At the optB88-vdW//rev-vdW-DF2 level, the reaction MoHCp(CO)3(g) + 5 O2(g) → Mo(s) + 5 CO2(g) + 3 CO(g) + 3 H2(g) (remark: this method missed its lab check, putting depositions too far uphill) shows a reaction energy without zero-point or thermal corrections of -17.65 eV, a ΔG<sub>rxn</sub> (200 °C, each gas at 1 bar) of -21.10 eV, a ΔG<sub>rxn</sub> (300 °C, each gas at 1 bar) of -21.73 eV and a ΔG<sub>rxn</sub> (400 °C, each gas at 1 bar) of -22.36 eV.
According to RPBE//rev-vdW-DF2, the reaction Ru(CO)4(g) → Ru(s) + 4 CO(g) (remark: this method missed its lab check, putting depositions too far uphill) has a reaction energy without zero-point or thermal corrections of 2.02 eV, a ΔG<sub>rxn</sub> (200 °C, each gas at 1 bar) of -0.09 eV, a ΔG<sub>rxn</sub> (300 °C, each gas at 1 bar) of -0.50 eV and a ΔG<sub>rxn</sub> (400 °C, each gas at 1 bar) of -0.89 eV.